{"formula": "interstitial carbon near the interface between amorphous HfO2 and the underlying amorphous InGaZn4O7", "case": "1.1 Å into the amorphous InGaZn4O7 from interface 2, bonded to 3 O at charge +4, bonded to 1 In + 2 O at charge 0", "xc": "TASK", "remark": "one site in one model; one charge is only metastable; not converged with the cell's size; an unsure charge correction; its depth differs with its charge; the same calculation in HSE06 missed its lab check", "transition level above valence band of amorphous InGaZn4O7 (+4/+3) [eV]": 3.72}
{"formula": "W_Zn with added H near the a-Al2O3/a-InGaZn4O7 interface", "case": "distance from interface 1 into the amorphous InGaZn4O7: 2.7 Å", "xc": "HISS", "remark": "one site in one model; one charge is only metastable; includes a wider rearrangement of the stack; an unsure charge correction; not checked against measurements", "transition level above valence band of amorphous InGaZn4O7 (+5/+4) [eV]": 5.06}